We ran r2SCAN+rVV10 on a sheet of ordered Hf0.75Zr0.25S2 in R-3m (thickness of 2 layers) and found that its ionization potential (IP) is 6.71 eV.

When a sheet of niobium sulfide Nb3S4 in P-3m1 (1L nanosheet) is calculated with r2SCAN+D3(BJ), the mean nearest-neighbour distance is 2.485 Å, the geometric thickness (center to center of the outermost atoms) is 9.763 Å and the a-axis lattice constant is 3.285 Å.

When H substituting for O in Ni2InO4 in I41/amd (1 in 16) is calculated with HSE06 (remark: doubtful: the cells may be in different spin or electronic states, so their differences needn't come from the stated change), the density of states N(E) averaged over approximately EF ± 0.4 eV is 0.096 states/eV per atom.

When a (010) film of barium magnesium fluoride BaMgF4 (thickness of about 7 Å, with substitution of the outermost F by Cl) is calculated with HSE06, the calculated band-gap energy is 4.40 eV.

We ran DD-PBE0 on a neutral Ti vacancy in TiAl2Cl8 in C2/c (44-atom cell) (remark: doubtful) and found that its calculated largest spacing between adjacent energy levels near the Fermi level is 2.080 eV.

We ran PBEsol on La3RhAu intermetallic in Cmcm and found that its density of states N(E) averaged over approximately EF ± 0.2 eV is 0.917 states/eV per atom.

When the (11-20) surface of hafnium gold nitride HfAuN in R-3m (thickness t = 10.5 Å) is calculated with PBEsol, the E_vac − E_CBM is 3.92 eV.

We ran HSE06 on a sheet of chromium iodide CrI3 and found that its calculated largest spacing between adjacent energy levels near the Fermi level is 2.071 eV, its calculated energy separation between the highest filled and lowest empty states is 2.071 eV and its maximum site-projected spin moment is 3.298 μB.

When an iron-for-lead substitution in α-PbO2 in Pbcn (substituted fraction x = 1/8) is calculated with PBEsol (remark: doubtful: the moment doesn't fit the electron count, so bands are partly filled on this k-mesh), the total spin magnetic moment of the cell is 2.495 μB and the maximum site-projected spin moment is 1.874 μB.

We ran PBEsol on the (100) surface of BaFeCoP2 in I-4m2 (3.7 Å film) and found that its calculated band-gap energy is 0.00 eV.

When the neutral potassium vacancy in ordered Cs0.5K0.5NaTe in P4mm (24-atom supercell) is calculated with r2SCAN, the avg. 1NN radial relaxation around the defect (+ outward, − inward) is 0.004 Å and the maximum atomic displacement in the host lattice is 0.197 Å.

We ran r2SCAN on the neutral boron vacancy in hafnium iron boride HfFe5B2 in Immm (24-atom supercell) and found that its density of states N(E) averaged over approximately EF ± 0.4 eV is 0.455 states/eV per atom, its spin polarization near the Fermi level is -7.21 %, its total spin magnetic moment of the cell is 32.99 μB and its maximum site-projected spin moment is 2.589 μB.

When the (11-20) surface of hafnium gallium nitride Hf2GaN in R3m (thickness t = 9.5 Å) is calculated with PET-MAD-S 1.6 (machine-learned potential), the γ_surf is 2.03 J/m².

When the (1 0 1) surface of Nb2Co2In intermetallic in P4/mbm (thickness t = 7.0 Å) is calculated with MACE-MPA-0 (machine-learned potential), the γ_surf is 1.96 J/m².

We ran PBEsol on the (1 1 0) surface of lanthanum copper fluoride LaCu2F6 in C2/m (thickness t = 7.4 Å) and found that its net magnetization is 0.11 μB/atom.

When Fe substituting for Mn in MgMnC2O6 in R-3 (1 in 4) is calculated with r2SCAN, the total spin magnetic moment of the cell is 19 μB and the maximum site-projected spin moment is 4.449 μB.

We ran PBEsol on ordered HgS0.25Te0.75 in P-4m2 and found that its bulk modulus K is 45 GPa.

We ran r2SCAN on the (1 1 0) surface of Ag2GeTe3 in Cmc2_1 (thickness t = 6.6 Å) and found that its calculated band-gap energy is 1.00 eV. As measured, bulk Ag2GeTe3 (phase not stated) has a band gap of 0.25 eV (electrical).

We ran SevenNet-0 (machine-learned potential) on TiMoSn intermetallic in I4/mmm and found that its enthalpy of formation is -0.25 eV per atom.

We ran PBEsol on a platinum-for-copper substitution in calcium scandium copper selenide CaScCuSe3 in Cmcm (substituted fraction x = 1/6) and found that its calculated largest spacing between adjacent energy levels near the Fermi level is 0.567 eV and its calculated energy separation between the highest filled and lowest empty states is 0.000 eV.

We ran PBEsol on Ti3NbCo2 in P4/mmm and found that its density of states N(E) averaged over approximately EF ± 0.4 eV is 1.069 states/eV per atom, its GH is 50.68 GPa, its Young's modulus (Voigt–Reuss–Hill average) is 138.7 GPa, its elastic constant C11 is 248.2 GPa, its elastic constant C12 is 153.4 GPa and its elastic constant C13 is 145.4 GPa.

When Ti3CoRu2Si3 in Amm2 is calculated with SevenNet-0 (machine-learned potential), the Debye temperature from elastic wave velocities is 345.4 K.

We ran r2SCAN+rVV10 on MgFeRh4Al2 in P4/mmm and found that its density of states N(E) averaged over approximately EF ± 0.4 eV is 0.208 states/eV per atom, its spin polarization near the Fermi level is 5.68 % and its maximum site-projected spin moment is 3.430 μB.

We ran EAM (force field) on Mo2WPt6Ni3 intermetallic in Cmmm and found that its cell volume per atom is 14.3 Å^3/atom.

We ran r2SCAN on ordered Sn0.6Si0.2Ge0.2 in R3m and found that its excess enthalpy over a mechanical mixture of R3m Sn3Ge2 and R3m Sn3Si2 is 2.950 meV per atom.

We ran HSE06 on the barium palladium aluminum antimonide Ba2Pd6AlSb in R-3m (remark: doubtful: it includes the strain energy of another functional's geometry) and found that its enthalpy of formation is -0.84 eV per atom.

We ran HSE06 on a neutral W vacancy in TiWPt2Si4 in P4/mmm (32-atom cell) and found that its density of states N(E) averaged over approximately EF ± 0.4 eV is 0.371 states/eV per atom.

When a scandium-for-lithium substitution in LiNbO3-type LiTaO3 (substituted fraction x = 1/8) is calculated with r2SCAN+rVV10 (remark: doubtful: the moment doesn't fit the electron count, so bands are partly filled on this k-mesh), the total spin magnetic moment of the cell is 0.741 μB and the maximum site-projected spin moment is 0.121 μB.

We ran PBEsol on a cobalt substitutional in Cr in Im-3m (dopant: Co, 6.25%) (remark: doubtful) and found that its density of states N(E) averaged over approximately EF ± 0.4 eV is 0.835 states/eV per atom, its spin polarization near the Fermi level is 13.37 %, its total spin magnetic moment of the cell is 2.381 μB and its maximum site-projected spin moment is 0.972 μB.

We ran r2SCAN on RuOs3P2O10 in C2/m and found that its cell volume per atom is 11.6 Å^3/atom.

We ran PET-OMat-S (machine-learned potential) on the (001) surface of Ta2W in I4/mmm (14.6 Å film) and found that its γ_surf is 2.69 J/m².

When a neutral C vacancy (site 2 of 2) in Hf7C3 in R-3m (30-atom cell) is calculated with r2SCAN, the avg. 1NN radial relaxation around the defect (+ outward, − inward) is 0.058 Å and the maximum atomic displacement in the host lattice is 0.060 Å.